monoclinic Mg2STe (Cm), Cl substituting for Te (Cl_Te), under +2.4% of biaxial strain in the (11-20) plane (on the ordered crystal's own axes), 1 in 8; GGA-PBE (remark: doubtful: the moment doesn't fit the electron count, so bands are partly filled on this k-mesh); total spin magnetic moment of the cell: 0.722 μ_B; largest atomic spin magnetic moment: 0.028 μ_B
B2 NiMn(110) slab (Pm-3m), 10.1 Å film; revPBE; E_vac − E_F: 4.29 eV
L21 CrCo2Al(110) slab, 8.0 Å film; optB86b-vdW (remark: doubtful: it includes the strain energy of another functional's geometry); E_surf: 2.59 J/m^2
rhombohedral HfZrTiSe6 (R3), 2D sheet, 2 layers; PBE+D3(BJ); E_vac − E_F: 5.31 eV
zinc-blende GaAs(110) slab, 22.0 Å film; HSE06@PBE; EA: 3.84 eV [lab value: electron affinity 4.07 eV (single crystal, (110) face, photoelectric threshold minus gap)]
orthorhombic MgInAl2Si2 (Pmn21); PET-MAD-S 1.6 (machine-learned potential); bulk modulus: 66 GPa
orthorhombic Ta2O5 (Cmmm), F substituting for O (F_O) (site 2 of 3), 20% F; SCAN; calculated maximum gap around the Fermi energy: 2.319 eV; calculated E_LUMO − E_HOMO: 0.000 eV [lab value: undoped Ta2O5 (phase not stated): band gap 3.85 eV (crystalline)]
zinc-blende InP (F-43m); GGA-PBEsol; Hill-averaged shear modulus G_H: 31.99 GPa; E_VRH: 82.64 GPa; c11: 93.25 GPa; c12: 52.50 GPa; c44: 43.30 GPa; ν_H: 0.292 [lab value: shear modulus 34 GPa, Young's modulus 92 GPa (zincblende, single crystal, 300 K, any direction within (111) plane, derived from measured elastic constants, ultrasound velocity), C11 101.1 GPa (298 K), C12 56.1 GPa (298 K), C44 46 GPa (cubic ZnS structure), Poisson's ratio 0.36]